Computed values

Task: estimate the r2SCAN+rVV10 result for Bi substituting for Pb in PtPb2 (I4/mcm) (1 in 16).
Answer: substitution energy 0.06 eV

Task: estimate the DFT-PBEsol result for an Ag_Cu center (site 2 of 2) in Cu₂I₃ (Cc) (1 in 12).
Answer: substitution energy 0.09 eV

Q: What does SevenNet-l3i5 (machine-learned potential) give for S substituting for O (6-fold site) in K3NO3 (I4cm) (1 in 12)?
A: The substitution energy is 0.42 eV.

Q: What does DFT-r2SCAN give for Si substituting for Ga in Nb2GaC MAX phase (P63/mmc) (1 in 8)?
A: The substitution energy is 0.12 eV.

Task: estimate the DFT-HSE06 result for F substituting for O (site 3 of 4) in BaGa4O7 (C2/c) (1 in 14) (remark: doubtful: it includes the strain energy of another functional's geometry).
Answer: substitution energy 1.24 eV

Task: estimate the DFT (LDA) result for a Ga_Sc center (site 2 of 2) in discandium trisulfide (Sc₂S₃) (Fddd) (1 in 16) (remark: doubtful: it includes the strain energy of another functional's geometry).
Answer: substitution energy 4.33 eV

Task: estimate the r2SCAN+SOC result for a Zr_La center (site 3 of 3) in BaLa₅Sb₆ (C2/m) (1 in 15) (remark: doubtful: it includes the strain energy of another functional's geometry).
Answer: substitution energy 1.40 eV

Task: estimate the r2SCAN+D3(BJ)-ATM result for a P_Se center in MgSeTeZn (R3m) (1 in 16).
Answer: substitution energy 2.64 eV